Computed values

[HISS] LiAg2Si (Fm-3m): min. optical phonon freq. at Γ (imag. as negative) = 99.37 1/cm
[r2SCAN] Na3TaSeS3 (Cm): volume per atom = 29.0 Å3/atom
[r2SCAN] IrIn6 (P4/mmm) (remark: without LO-TO splitting): highest-frequency Γ mode without LO–TO splitting = 158 1/cm
[DD-r²SCANH] Ba3Sr2SnS6 (C2): calculated minimum direct band gap = 3.460 eV